Formula & Case & Method & Remark & Change from the bulk in the spacing between cation layers 1 and 2 (counted from the face with the higher vacuum level) [%] & Change from the bulk in the spacing between cation layers 2 and 3 (counted from the face with the higher vacuum level) [%] \\
\hline
free-standing (101) slab of tetragonal (P42/nmc) Hf$_{0.5}$Zr$_{0.5}$O$_{2}$ with 3 cation layers & indexed on a 3.6 × 3.6 × 5.2 Å cell, Hf and Zr in alternate planes, in-plane lattice relaxed, with areas as cut, bare & r2SCAN+rVV10 & this method missed its lab check & 8.5 & 8.7 \\